First-principles data

We ran rev-vdW-DF2 on zincblende PbSe and found that its calculated density is 5.935 g cm⁻³, its mean NN distance is 2.963 Å, its unit cell dimension a is 6.842 Å and its minimum Pb–neighbor distance d_min is 2.963 Å. In experiments on PbSe (clausthalite, Fm-3m), the density is 8.1 g/cm³ (288 K). We ran r2SCAN+D3(BJ) on monoclinic Re4S3Se4Te (Cm, #8) and found that its calculated density is 8.913 g cm⁻³, its mean NN distance is 2.447 Å, its unit cell dimension a is 26.44 Å, its unit-cell parameter b is 3.126 Å, its lattice parameter c is 5.932 Å and its conventional unit-cell parameter β is 102.5 deg. When As2SeTe2 (R3m) is calculated with PBE+D3(BJ), the calculated density is 6.384 g cm⁻³, the mean NN distance is 2.782 Å, the unit cell dimension a is 3.972 Å, the lattice parameter c is 27.65 Å and the minimum Te–neighbor distance d_min is 2.808 Å. When rhombohedral Cu5S3Se2 (R3m, #160) is calculated with DFT-PBE, the calculated density is 5.015 g cm⁻³, the mean NN distance is 2.275 Å, the unit cell dimension a is 3.720 Å, the lattice parameter c is 47.40 Å and the average Cu-site bond length (4 nearest neighbors) is 2.313 Å. We ran DFT-PBEsol on orthorhombic Ge6Si5Zr (Pmm2, #25) and found that its calculated density is 4.120 g cm⁻³, its mean NN distance is 2.414 Å, its unit cell dimension a is 3.914 Å, its unit-cell parameter b is 12.16 Å, its lattice parameter c is 5.654 Å and its average Zr-site bond length (4 nearest neighbors) is 2.638 Å. We ran r2SCAN+rVV10 on trigonal HfSe4W (P3m1, #156) and found that its calculated density is 8.136 g cm⁻³, its mean NN distance is 2.603 Å, its unit cell dimension a is 3.568 Å, its lattice parameter c is 12.55 Å and its average Hf-site bond length (6 nearest neighbors) is 2.631 Å. We ran DFT-r2SCAN on HgMgSe2 (P63mc) and found that its calculated density is 5.694 g cm⁻³, its mean NN distance is 2.606 Å, its unit cell dimension a is 4.297 Å, its lattice parameter c is 13.96 Å and its minimum Hg–neighbor distance d_min is 2.667 Å. We ran DFT-PBEsol on tetragonal Ag2Au3 (P4/mmm, #123) and found that its calculated density is 15.84 g cm⁻³, its mean NN distance is 2.807 Å, its unit cell dimension a is 3.348 Å, its lattice parameter c is 15.09 Å and its average first-shell bond length around the Au site is 2.984 Å. We ran DFT-PBE on HfZrO4 (P-4m2) and found that its calculated density is 8.113 g cm⁻³, its mean NN distance is 2.077 Å, its unit cell dimension a is 3.608 Å, its lattice parameter c is 5.247 Å and its average Zr-site bond length (4 nearest neighbors) is 2.077 Å. We ran DFT-PBE on cubic ClTl (Fm-3m, #225) (+0.75% uniaxial strain parallel to [001]) and found that its calculated density is 5.718 g cm⁻³, its mean NN distance is 3.256 Å, its shortest Tl nearest-neighbour distance is 3.256 Å, its distance from thallium to the furthest atom in its first coordination sphere is 3.285 Å and its mean ε_trans is -0.141 %. In the lab, unstrained ClTl (NaCl structure, Fm-3m) shows a density of 6.37 g/cm³. When HfSn3O8 (P2) is calculated with DFT-PBEsol, the calculated density is 7.644 g cm⁻³, the mean NN distance is 2.037 Å, the unit cell dimension a is 4.808 Å, the unit-cell parameter b is 5.728 Å, the lattice parameter c is 5.227 Å and the conventional unit-cell parameter β is 90.76 deg. When cubic Al2NV3 (P4_132, #213) is calculated with DFT-PBEsol, the calculated density is 5.188 g cm⁻³, the mean NN distance is 2.177 Å, the unit cell dimension a is 6.563 Å and the average Al-site bond length (12 nearest neighbors) is 2.666 Å. We ran rev-vdW-DF2 on Ge2SbAlTe5 (P3m1) (P3m1 order with 30% unlike pairs) and found that its calculated density is 6.013 g cm⁻³, its mean NN distance is 2.905 Å, its unit cell dimension a is 4.173 Å and its lattice parameter c is 34.13 Å. We ran rev-vdW-DF2 on hexagonal BN (P6_3/mmc, #194) (initial structure: NiAs type) and found that its calculated density is 3.798 g cm⁻³, its mean NN distance is 1.757 Å, its unit cell dimension a is 2.496 Å, its lattice parameter c is 4.023 Å and its minimum B–neighbor distance d_min is 1.757 Å. Measurements on BN (cubic, zincblende, F-43m) find a density of 3.48 g/cm³ (theoretical density). When rhombohedral Co4NbTa (R-3m, #166) (↑↓↑↓ spin stacking of (11-20) planes) is calculated with DFT-PBEsol, the calculated density is 11.49 g cm⁻³ and the mean NN distance is 2.485 Å. We ran DFT-PBE on rhombohedral In3O6Sc (R-3, #148) (R-3 ordered phase, 12% dissimilar pairs) and found that its calculated density is 6.228 g cm⁻³, its mean NN distance is 2.126 Å, its unit cell dimension a is 5.526 Å and its lattice parameter c is 29.36 Å. We ran DFT-PBEsol on tetragonal AlCoCuTi (P4mm, #99) and found that its calculated density is 6.490 g cm⁻³, its mean NN distance is 2.493 Å, its unit cell dimension a is 2.803 Å, its lattice parameter c is 6.426 Å and its average Cu-site bond length (14 nearest neighbors) is 2.756 Å. When cubic CNiSn (F-43m, #216) is calculated with DFT-PBEsol, the calculated density is 7.545 g cm⁻³, the mean NN distance is 2.383 Å, the unit cell dimension a is 5.504 Å and the average Sn-site bond length (4 nearest neighbors) is 2.383 Å. We ran DFT-PBEsol on hexagonal SeV (P6_3mc, #186) and found that its calculated density is 4.691 g cm⁻³, its mean NN distance is 2.460 Å, its unit cell dimension a is 3.915 Å, its lattice parameter c is 6.929 Å and its minimum V–neighbor distance d_min is 2.460 Å. We ran DFT-PBE on cubic CuGaNiPt (F-43m, #216) and found that its calculated density is 12.14 g cm⁻³, its mean NN distance is 2.581 Å, its unit cell dimension a is 5.961 Å and its average Cu-site bond length (8 nearest neighbors) is 2.581 Å. We ran DFT-PBE on rhombohedral AsLiO2 (R-3m, #166) and found that its calculated density is 4.352 g cm⁻³, its mean NN distance is 2.209 Å, its unit cell dimension a is 3.148 Å, its lattice parameter c is 15.19 Å and its average As-site bond length (6 nearest neighbors) is 2.202 Å. We ran DFT-PBE on orthorhombic HfO6Si2 (C222, #21) and found that its calculated density is 3.541 g cm⁻³, its mean NN distance is 1.664 Å, its unit cell dimension a is 5.210 Å, its unit-cell parameter b is 9.892 Å, its lattice parameter c is 6.016 Å and its average Hf-site bond length (4 nearest neighbors) is 1.941 Å. We ran DFT-PBE on Cs2AuInI6 (Pmn21) and found that its calculated density is 4.771 g cm⁻³, its mean NN distance is 3.060 Å, its unit cell dimension a is 4.656 Å, its unit-cell parameter b is 11.61 Å, its lattice parameter c is 17.24 Å and its average first-shell bond length around the I site is 2.926 Å. When orthorhombic AuCuSn8 (C222, #21) is calculated with DFT (LDA), the calculated density is 8.574 g cm⁻³, the mean NN distance is 2.746 Å, the unit cell dimension a is 6.367 Å, the unit-cell parameter b is 11.55 Å, the lattice parameter c is 6.377 Å and the average Cu-site bond length (8 nearest neighbors) is 2.736 Å.